Gd2Be2GeO7 [P-421m] by r²SCAN → me*[001] 38 mₑ
Th2PbN2 [I4/mmm] by r²SCAN → volume-normalised absorption cross-section of a small spherical particle in water over 400–700 nm 7.9 μm²/μm³, volume-normalised absorption cross-section of a small spherical particle in water over 700–1350 nm 17 μm²/μm³
RbCdAuS2 [P2/c] by r2SCAN + spin-orbit coupling → SOC-induced valence-band spin splitting 0.00 meV, coefficient α of the SOC-induced valence-band spin splitting 0.00 eV Å, CB spin splitting 0.00 meV, spin-splitting strength α in the conduction band 0.00 eV Å
Sn4PdRh [P4/mmm] by r²SCAN → imaginary part of the interband dielectric function at 0.5 eV 24, imaginary part of the interband dielectric function at 0.75 eV 14, imaginary part of the interband dielectric function at 1 eV 15, imaginary part of the interband dielectric function at 1.25 eV 18, imaginary part of the interband dielectric function at 1.5 eV 21, imaginary part of the interband dielectric function at 2 eV 23
UKCs2Cl6 [Fm-3m] by HSE → theoretical smallest direct gap 2.67 eV
K2TlGaBr4 [P2/m] by r2SCAN+rVV10 → conduction-band effective mass along b 0.39 mₑ, me*[001] 0.40 mₑ, electron effective mass m* parallel to the reciprocal axis a* 0.85 mₑ
Ga5Ni2Hf [I4/mmm] by r²SCAN → bulk elastic modulus 130 GPa
MgPt5Au2 [I4/mmm] by r²SCAN → DOS at EF 0.89 per eV per atom